| compound | symmetry | case | method | result |
|---|---|---|---|---|
| Ti₄GaC₂ (021) | No. 63 | Ti-terminated, with C beneath | r2SCAN | E_vac − EF 3.15 eV |
| Ca₃InP₃ (101) | No. 62 | Ca-terminated, with Ca, P and P beneath | r2SCAN | surface energy 0.86 J/m^2 |
| SrBi6O4(PO4)4 | P-1 | - | r2SCAN with HSE06 band edges | p-type pinning energy E_pin(p) − E_VBM 1.86 eV; depth of the n-type pinning level below EC 1.45 eV |
| GdCuO₂ (101̄0) | No. 194 | CuO₂-terminated, with 2 Gd beneath, from the bulk band edges | HSE06 | electron affinity χ 1.89 eV |